1. NH2/NH-terminated β-Si3N4(0001) (6.0 NH2 nm⁻², 6.0 NH nm⁻²), band of the wag of NH2 bonded to Hf and Si (the 3rd highest in wavenumber of 3 such; one mode per cell) at the reacting site before the step N-HfCl3* + NH3 → N-HfCl2(NH2)* + HCl (earlier: HfCl4 binds at N-H and loses Cl as HCl), cell covering 1.5 square nanometres: GGA-PBEsol (remark: not checked against measurements; less sure, as it couples to atoms that were held) IR intensity per cell with the field normal to the surface 16 km/mol
2. NbCl5 adsorbate on a hydroxylated monoclinic HfO2(-111) surface with terminal and bridging OH coverages of 2.3 and 2.3 per nm², respectively, 0.76 intact molecules per nm²: r2SCAN+rVV10 (remark: a bond of the surface opens) total Bader charge summed over the adsorbate atoms, net of nuclear charge -0.34 e, adsorbate-induced shift of the vacuum level 0.59 eV